Compound	Symmetry	Functional	Computed direct band gap [eV]
cesium hexafluorostannate(IV)	P-3m1	HSE06 hybrid DFT	8.13
yttrium oxide bromide	P4/nmm	HSE06 hybrid DFT	5.69